Calculated properties

## Au₅Fe in P6̄2m
r2SCAN results
average QTAIM charge of Fe: 0.89 e
average QTAIM charge of Au: -0.18 e

## Ag₂Rh₃Sr₈ in Cmmm
r2SCAN results
average QTAIM charge of Sr: 1.18 e
average QTAIM charge of Rh: -2.03 e
average QTAIM charge of Ag: -1.69 e